Calculated properties

Crystal  Space group  System  Theory  Remark  Result
orthorhombic Y2MnS4  Cmc21, no. 36  ↑↓↑↓ spin stacking of (001) planes  DFT-r2SCAN  doubtful: it includes the strain energy of another functional's geometry  energy relative to the FM-initialized state 4.08 meV per Mn atom
Li2HgSiS2Se2  Ama2  -  PET-OMat-S (machine-learned potential)  -  transverse sound velocity vt of the polycrystalline aggregate 1.956 km/s; Debye temperature (elastic) 227.8 K
monoclinic HfPdNi2Si4  Pm, no. 6  [001] axis strained uniaxially by -2.4%  mBEEF  -  calculated E_gap 0.0 eV
ScAg2SbS4  P2/m  -  DFT-HSE06  -  formation enthalpy -0.8 eV atom⁻¹